[MS0] orthorhombic Cd4SSe2Te (space group #38): electron effective mass = 0.09 m_0
[rev-vdW-DF2] rhombohedral Sr2ZnAl (space group #160): E_f = -0.19 eV atom⁻¹
[r2SCAN meta-GGA] orthorhombic RbNa2H3 (space group #71) (remark: without LO-TO splitting): highest phonon wavenumber at q = 0 (without LO–TO splitting) = 909 cm^-1
[DFT (PBEsol)] rhombohedral Rb4PbP2 (space group #166): volume = 41.9 Å^3/atom
[DFT (PBEsol)] CsCl-type IrGa (space group Pm-3m): arithmetic mean of the Voigt and Reuss shear moduli = 54.93 GPa, Hill Young's modulus E_H = 153.3 GPa, elastic stiffness c11 = 291.3 GPa, elastic stiffness c12 = 222.2 GPa, elastic stiffness c44 = 74.91 GPa, ν (Hill average) = 0.396
[DFT (PBEsol)] monoclinic Ag2SiSe3 (space group #14), -1.2% uniaxial strain along [010]: energy relative to the unstrained structure = 0.437 meV atom⁻¹, uniaxial stress (tension positive) = -0.505 GPa
[DFT (PBEsol)] orthorhombic HfTaTi2N4 (space group #65): Debye temperature from elastic constants = 641.0 K
[PET-OMat-S+D3(BJ) (machine-learned potential)] Ba2Er2O5 (space group C2/m), +1.5% biaxial strain in the (010) plane: volume = 17.4 Å^3/atom
[DFT (PBEsol)] tetragonal Ca4PbTe5 (space group #139), +1.8% shear strain between [100] and [001]: energy relative to the unstrained structure = 0.519 meV atom⁻¹, shearing stress = 0.291 GPa
[MACE-MPA-0 (machine-learned potential)] cubic ZrCuAuZn (space group #216) (remark: without LO-TO splitting): highest phonon wavenumber at q = 0 (without LO–TO splitting) = 161 cm^-1
[mBEEF] La7Tl (space group Fm-3m): E_f = -0.14 eV atom⁻¹
[r2SCAN+SOC] tetragonal La4Y4BiSb3 (space group #107): E_f = -0.99 eV atom⁻¹